DFT results

[PBEsol] ζ′-Au5Sn, In_Sn defect, substituted fraction x = 1/4: substitution energy = -0.10 eV
[PBE] (10-10) La3ScIn2 surface (space group P-3m1), 9.6 Å thick layer: mean distance to the nearest neighbour = 3.240 Å, distance between the film's outermost nuclei = 7.859 Å, shortest distance between two atoms = 3.145 Å